DFT results

According to PBE, B$_4$Cr$_5$Ru (space group No. 83) has a modulus of rigidity (G) of 183 GPa and an elastic modulus of 456 GPa.

According to r2SCAN, BrF$_2$Na (space group No. 12) has a modulus of rigidity (G) of 8.7 GPa and an elastic modulus of 24 GPa.

At the r2SCAN level, Ni$_3$SiTa$_2$ (space group No. 194) shows a modulus of rigidity (G) of 129.8 GPa and an elastic modulus of 330 GPa.

According to r2SCAN+rVV10, NaHoF4 (space group P4/nbm) has a modulus of rigidity (G) of 32.8 GPa and an elastic modulus of 85.8 GPa.

According to r2SCAN+U, VMoO5 (space group P4/nmm) has a modulus of rigidity (G) of 28 GPa and an elastic modulus of 70.6 GPa.

According to r2SCAN, NiSbZr (space group No. 62) has a modulus of rigidity (G) of 59 GPa and an elastic modulus of 156 GPa.

At the PBE level, AlB$_6$Lu$_2$ (space group No. 51) shows a modulus of rigidity (G) of 160 GPa and an elastic modulus of 370 GPa.

At the r2SCAN level, LaHg2 (space group P6/mmm) shows a modulus of rigidity (G) of 25 GPa and an elastic modulus of 65 GPa.

According to r2SCAN, B$_4$LaRe (space group No. 65) has a modulus of rigidity (G) of 168 GPa and an elastic modulus of 396 GPa.

At the r2SCAN level, Li$_7$Pb$_2$ (space group No. 164) shows a modulus of rigidity (G) of 20.5 GPa and an elastic modulus of 49 GPa.

According to r2SCAN, CoSeSi (space group No. 14) has a modulus of rigidity (G) of 98 GPa and an elastic modulus of 237 GPa.

According to r2SCAN+rVV10, F$_3$SnTl (space group No. 7) has a modulus of rigidity (G) of 5 GPa and an elastic modulus of 15 GPa.